DFT results

compound  symmetry  system  method  remark  result  lab value
Si<sub>36</sub>N<sub>22</sub>C<sub>28</sub>H<sub>54</sub> model of a-SiCN:H at 39 at% H  -  reaction Si-H + H2 → Si-H + H2 of one molecule with one Si-H bond, for cleavage of one typical Si–H bond of length 1.48 Å, Si center bound to 1 H, 1 N and 2 C, departing H bound to 1 Si  r2SCAN on r2SCAN+rVV10 geometries  barely checked against measurements; the glass is a bond-switching model; other bonds change too; probably about 0.2 eV too low, to judge by coupled cluster on molecules  barrier height ΔE‡ relative to the infinitely separated molecule and glass 2.61 eV; barrier height from the molecule's lowest-energy configuration adjacent to the bond 2.66 eV  -
InGaZnO<sub>4</sub> in the amorphous state  -  O atom (bonded to 1 In and 3 Zn; 2.65 Å from the defect) at interstitial H (charge -1; as a hydroxyl; nearest metals Zn at 2.4 Å, Ga at 2.4 Å, Zn at 2.5 Å, In at 2.7 Å and In at 2.8 Å)  HSE06 on r2SCAN geometries  such values missed their lab check; a learned potential made the glass; metals trap two of the electrons, and in HSE06 such forms are almost never as stable as charge +1  ¹⁷O quadrupolar coupling constant C_Q 2.08 MHz  -
gaseous InMe(NHtBu)  -  name: (tert-butylamido)(methyl)indium  B2GP-PLYP-D3(BJ)//ωB97X-D3(BJ)  not checked against measurements  vertical ionization potential 6.91 eV; adiabatic ionization potential 5.82 eV; EA_vert 0.97 eV; adiabatic electron affinity 1.57 eV; VDE of the anion 1.81 eV  -
Mo(110) (clean surface)  -  reaction Mo(NtBu)2(NMe2)2 → Mo(NtBu)(NMe2)2* + NtBu* (Mo(NtBu)2(NMe2)2 = bis(tert-butylimido)bis(dimethylamido)molybdenum) at a full inhibitor layer of bis(dimethylamino)dimethylsilane (bound by SiMe2(NMe2)2 → SiC6H17N2* + ½ H2; 2.0 per nm²), 10 Pa gas pressure, 1.54 nm² cell  transition-state theory on optB88-vdW//r2SCAN+rVV10  not checked against measurements; from a constrained structure, not a true saddle; its electronic state is in doubt; the final products' energy is unknown; with estimated vibrations  log10 of the net rate per site in s⁻¹ at 150 °C, for this reaction in the absence of competing ones -68.9; log10 of the net rate per site in s⁻¹ at 250 °C, for this reaction in the absence of competing ones -57.0; log10 of the net rate per site in s⁻¹ at 350 °C, for this reaction in the absence of competing ones -48.8  -
amorphous In-Ga-Zn oxide (In:Ga:Zn = 4:2:3)  -  O atom (bonded to 2 In and 1 Ga; 3.92 Å from the defect) at interstitial H (charge +1; as a hydroxyl; nearest metals Zn at 2.4 Å, In at 2.5 Å, Zn at 2.5 Å, In at 2.6 Å and In at 2.6 Å)  HSE06 on r2SCAN geometries  such values missed their lab check; a learned potential made the glass  ¹⁷O quadrupolar coupling constant C_Q 4.96 MHz  -
an adlayer of atomic O on Ir(111)  -  1.03 nm² cell  rev-vdW-DF2  -  mean formation energy per adsorbate at 13.6 per nm², against O<sub>2</sub>(g) -1.31 eV  -
Ru(0001) (clean surface)  -  reaction Ru(C6H6)(chd) → Ru(chd)* + C6H6* (Ru(C6H6)(chd) = (benzene)(1,3-cyclohexadiene)ruthenium) at a full inhibitor layer of aniline (bound by aniline → C6H6N* + ½ H2; 1.9 per nm²), 10 Pa gas pressure, 1.57 nm² cell  transition-state theory on optB88-vdW//r2SCAN+rVV10  not checked against measurements; from a constrained structure, not a true saddle; the inhibitors move aside, over an unknown barrier; the top may be a constrained point on the way into the layer; with estimated vibrations  log10 of the rate constant from the adsorbed state in s⁻¹ at 250 °C 2.0  -
aqueous cleavage of the Si-Si bond of Si(SiH3)(CH3)(OH)-SiH3 (a cluster model of silicon with carbon) by HF2⁻  -  3 extra explicit H2O, [etchant] = 1 M, associative pathway  ωB97M-V/C-PCM//B3LYP-D4  this method missed its lab check  complexation free energy at 25 °C (reactant complex minus separated reactants) 21.2 kJ/mol; Gibbs energy of activation Δ‡G for TS1 measured from the isolated reactants (formation of the Si-F bond, 25 °C) 57.2 kJ/mol; Gibbs energy change from the separated reactants to the first intermediate (adduct) at 25 °C 43.2 kJ/mol; ΔG(TS2, Si–Si cleavage) vs. separated reactants at 25 °C 65.2 kJ/mol; Gibbs free energy of the second intermediate (bond cleaved, new group on the central atom) relative to the separated reactants at 25 °C 46.0 kJ/mol; ΔG(TS3, 3 H transfers) vs. separated reactants at 25 °C 50.2 kJ/mol  -
HfSiO<sub>4</sub>  No. 141  V<sub>O</sub>–V<sub>O</sub> complex, charge +1, spin 1/2, about C2v symmetry, nucleus: O with 1 Si at 1.63 Å and 2 Hf at 2.14 to 2.22 Å, 3.51 Å from the atom with the most spin, mean of 4 alike  PBEsol on HSE06 geometries  -  ¹⁷O A<sub>iso</sub> -3.23 MHz; ¹⁷O axial hyperfine parameter b with A∥ = a + 2b -1.59 MHz; C<sub>Q</sub>(¹⁷O) -2.29 MHz; net unpaired spin inside the atomic Voronoi polyhedron 0.020 electrons  -
freestanding anatase (I41/amd) TiO<sub>2</sub> (100) slab with 8 cation layers  -  2×1 cell, with 4 × (O replaced by 2 F) on each face per 72 Å² cell  one-shot HSE06 on r2SCAN+rVV10 orbitals and geometries  not checked against measurements; the k-mesh can miss a band edge  average ionization potential of the two surfaces 10.40 eV  -
wurtzite ZnO  P63mc  interstitial N, charge +3  r2SCAN  metastable, as the same atoms form a lower defect  average net Bader charge of 2 oxygen atoms at a distance of 3.0 Å from the defect centre -1.26 e; q<sub>Bader</sub>(O) for one atom 3.4 Å from the defect center -1.24 e; q<sub>Bader</sub>(Zn) for one atom 3.6 Å from the defect center 1.30 e; q<sub>Bader</sub>(O) for one atom 3.7 Å from the defect center -1.25 e; average net Bader charge of 2 zinc atoms at a distance of 4.1 Å from the defect centre 1.24 e  -
Σ5 (310)[001] symmetric tilt grain boundary in fluorite CoSi2  -  -  r2SCAN  may include another fault beside the boundary; a lower structure may exist  radius of the largest sphere that contains no nucleus 2.49 angstrom  -
gaseous CrCl2  -  name: chromium dichloride  ωB97X-D3(BJ)  -  Cr–Cl distance (center to ligand) 2.177 angstrom; bond angle ∠(Cl–Cr–Cl) 144 °  -
α-quartz SiO<sub>2</sub>  -  Pt<sub>Si</sub>, at the chemical-potential limit giving the lowest formation energy, Δμ(Pt) = 0 eV, Δμ(Si) = -6.86 eV (elemental references)  r2SCAN with HSE06 band edges  not converged with the cell's size; not checked against measurements  E<sub>form</sub> at the VBM (q = +1) 2.73 eV; E<sub>form</sub> at the VBM (q = 0) 4.44 eV; E<sub>form</sub> at the VBM (q = -1) 8.16 eV; E<sub>form</sub> at the VBM (q = -2) 13.67 eV; defect formation energy with E<sub>F</sub> halfway between the VBM and CBM 4.26 eV  -
GaN  -  Si<sub>N</sub>, total spin moment of 2 μB in the +1 charge state and 1 μB in the 0 charge state  r2SCAN  one charge is never the lowest (negative U); the same atoms are lower as another defect; this method missed its lab check  (0/+1) level relative to the valence band maximum 0.71 eV; (0/+1) level's depth below the conduction band minimum 1.66 eV  GaN (P63mc): defect level below the conduction band 28.8 meV (for Si, donor, tentative impurity identification, optical measurements)
an adlayer of atomic Br on Si-terminated tetragonal WSi2(112)  -  1.24 nm² cell  rev-vdW-DF2  not checked against measurements  mean formation energy per adsorbate at 0.8 per nm², against Br<sub>2</sub>(g) -2.04 eV; mean formation energy per adsorbate at 3.2 per nm², against Br<sub>2</sub>(g) -1.99 eV; mean formation energy per adsorbate at 4.8 per nm², against Br<sub>2</sub>(g) -1.95 eV  -
free-standing (001) slab of monoclinic (P21/c) Hf<sub>0.5</sub>Zr<sub>0.5</sub>O<sub>2</sub> with 6 cation layers  -  Hf and Zr ordered in alternating planes, 1 × (O → 2 Cl) per face per 27 Å² surface cell  r2SCAN+rVV10  not checked against measurements  effective coordination number CN_eff for cation plane 1, starting from the termination with the higher vacuum level 5.3; effective coordination number CN_eff for cation plane 2, starting from the termination with the higher vacuum level 6.9; effective coordination number CN_eff for cation plane 3, starting from the termination with the higher vacuum level 6.8; effective coordination number CN_eff for cation plane 4, starting from the termination with the higher vacuum level 6.8; effective coordination number CN_eff for cation plane 5, starting from the termination with the higher vacuum level 7.0; effective coordination number CN_eff for cation plane 6, starting from the termination with the higher vacuum level 5.5  -
two-atom system of uncharged P and Mn in free space  -  energy: CM frame, scattering: classical, potential: repulsive part, state: lowest found  scalar-relativistic CCSD(T)  not checked against measurements; a point of its curve is missing  momentum transfer cross-section σ<sub>mt</sub> at a collision energy of 100 eV 3.00 Å²; momentum transfer cross-section σ<sub>mt</sub> at a collision energy of 300 eV 1.80 Å²; momentum transfer cross-section σ<sub>mt</sub> at a collision energy of 1000 eV 0.871 Å²; momentum transfer cross-section σ<sub>mt</sub> at a collision energy of 3000 eV 0.395 Å²  -
homogeneous gas-phase protolytic reaction between TaBr<sub>5</sub> and HI producing TaBr<sub>4</sub>I and HBr  -  -  ωB97M-V//ωB97X-D3(BJ)  this method missed its lab check on activation energies  enthalpic barrier at 298 K from infinitely separated reactants along the singlet reaction path 26.0 kJ/mol  -
the gas-phase dissociative electron attachment e⁻ + SiMe2I → SiMeI⁻ + CH3  -  -  B2GP-PLYP-D3(BJ)//ωB97X-D3(BJ)  not checked against measurements  thermochemical threshold E<sub>th</sub>(0 K) 1.25 eV  -
SiH<sub>3</sub>SiH<sub>2</sub> on Si-terminated C54-TiSi<sub>2</sub>(111)  -  -  RPBE//rev-vdW-DF2  the same calculation in rev-vdW-DF2 missed its lab check  formation energy referenced to gas-phase SiH<sub>4</sub> and H<sub>2</sub> 0.12 eV  -
sinoite (Si<sub>2</sub>ON<sub>2</sub>)  -  Au<sub>i</sub>, each chemical potential set to the energy per atom of the pure element  HSE06  a lower state may be missing; not checked against measurements  defect formation energy with E<sub>F</sub> halfway between the VBM and CBM 4.18 eV; most stable charge state with the Fermi level at midgap 1 e; E<sub>form</sub> at the VBM (q = +1) 0.88 eV; E<sub>form</sub> at the VBM (q = 0) 4.58 eV; E<sub>form</sub> at the VBM (q = -1) 8.63 eV  -
β-Si<sub>3</sub>N<sub>4</sub>(0001) surface with 6.0 NH<sub>2</sub>/nm² and 6.0 NH/nm²  -  recoil ejection of NH from the surface, NH with 2 N-Si bonds to the surface given 11.26 eV of translational energy straight out along the normal, its N starting 2.35 Å under the highest atom, single run in a 1.50 nm² cell at 0 K  r2SCAN molecular dynamics  -  rise in potential energy 4.62 fs into the simulation 2.11 eV; rise in potential energy 10.01 fs into the simulation 5.06 eV; rise in potential energy 16.68 fs into the simulation 6.63 eV; rise in potential energy 25.04 fs into the simulation 7.78 eV; rise in potential energy 35.51 fs into the simulation 8.22 eV; rise in potential energy 50.56 fs into the simulation 9.49 eV  -
intermediate in the aqueous oxidation of the Si-Ge bond of SiH-Ge at a corner of a ten-atom cage cut from silicon and capped with H, as on a (111) face, with Si elsewhere (a cluster model of SiGe) by H2O2  -  3 further explicit waters, etchant at 1 mol/L, multistep oxidation; at this point: adduct  B3LYP-D4/C-PCM  -  Si-Ge bond distance (bond to the leaving group) 2.578 angstrom; length of the new Si-O bond 1.934 angstrom; bond angle between the newly attached and departing groups 174 °  -
Pd<sub>5</sub>Bi<sub>2</sub>  No. 12  r²SCAN geometry, b < c < a setting  r2SCAN+SOC + Boltzmann transport with a constant mean free path  the same calculation in r2SCAN missed its lab check  directional mean of the ordinary Hall coefficient for ω<sub>cτ</sub> ≪ 1 at 295 K (R<sub>H</sub> < 0 for electrons) 1.40 ×10⁻¹⁰ m³/C  -
H-capped silicon (100)-(2×1) surface, one H on each atom of the dimers  -  3-hexyne adsorbed, A = 1.18 nm² per cell  r2SCAN+rVV10  -  minimum interatomic distance between C of the adsorbed molecule and H of the substrate surface 2.66 angstrom  -
Al<sub>2</sub>O<sub>3</sub> film on the Al<sub>0.25</sub>Ga<sub>0.75</sub>N(0001) substrate  -  Al atom (bonded to 4 O at 1.71 to 1.81 Å; 2.5 Å from the defect's centre; 4.2 Å into the amorphous Al2O3 from the interface at the N face (000-1) of Al0.25Ga0.75N) at an O vacancy (charge +1; spin moment 1 μB; 3.2 Å into the amorphous Al2O3 from the interface at the N face (000-1) of Al0.25Ga0.75N) in a stack  PBEsol ΔSCF on HSE06 geometries  atoms' shifts narrowly missed their lab check; one small model of the interface; the glass has partly ordered; the frozen core made Al's shifts 12% off in test molecules  Al 2p core-level shift in the initial-state approximation, with respect to the same atom in the absence of the defect 0.28 eV; Al 2p ΔBE, final-state part (with defect minus without, same atom) -0.14 eV  -
Ruddlesden-Popper Sr4Ti3O10  -  (001) film at +1% biaxial strain, space group Fmm2, the ideal Ruddlesden-Popper cell's axes a ≤ b, single domain at 0 K and fixed strain  PBEsol  the same calculation in r2SCAN+rVV10 missed its lab check; functionals disagree on whether it's polar; the cell is polar, so this may be a frozen ferroelectric's response; its symmetry isn't settled  isotropic average of the static dielectric tensor 180; out-of-plane static dielectric constant 35.1; ε<sub>a</sub>(0) 252; static dielectric constant along b 252; static relative permittivity along the c axis 35.1  -
reaction Al(iPr-amd)Cl2* → Al(iPr-amd)Cl* + Cl* on Al/Co-terminated CoAl(110)  -  iPr-amd: N,N'-diisopropylacetamidinate  rev-vdW-DF2  -  Al-Cl separation at the saddle point for the dissociating bond 3.01 angstrom; transition-state imaginary-mode wavenumber with immobile slab atoms, sign dropped 83 cm-1; net QTAIM charge on the adsorbate in the transition state -0.38 e; ZPE correction to the forward barrier 0.00 eV  -
amorphous Al<sub>2</sub>O<sub>3</sub> with 7.2 OH per 100 Å² of surface  -  reaction O-H* + HfCp2Cl2 → O-Hf(C5H5)Cl2* + CpH (HfCp2Cl2 = dichlorobis(cyclopentadienyl)hafnium), 10 Pa gas pressure, 1.11 nm² cell  transition-state theory on optB88-vdW//r2SCAN+rVV10  r2SCAN+rVV10 missed its lab check on sticking probabilities; one patch of a glass that a learned potential made; the slab has a lower form; with estimated vibrations  log10 of the rate constant from the adsorbed state in s⁻¹ at 250 °C 5.2  -
the aqueous cleavage of the B-O bond of B(OH)2-OB(OH)2 (a cluster model of B2O3) by HF  -  3 further explicit waters, etchant at 1 mol/L, an alternative to the lowest path found, associative path  DLPNO-CCSD(T)/CBS//B3LYP-D4 plus ωB97M-V/SMD solvation  this method missed its lab check  overall free-energy barrier ΔG‡ (25 °C, largest climb from the reactants or any earlier minimum) 65.4 kJ/mol  -
gas-phase reaction GaBr3(PMe3) → GaBr3 + PMe3  -  -  PBE0-D3(BJ)  -  initial-state Ga-P bond length for the ligand that is lost 2.375 angstrom; Wiberg-Mayer bond order to the leaving group (total) 0.67; relaxed force constant of the breaking bond 123 N/m; QTAIM charge of the leaving ligand in the reactant 0.33 e; electronic dissociation energy to unrelaxed fragments 221 kJ/mol  -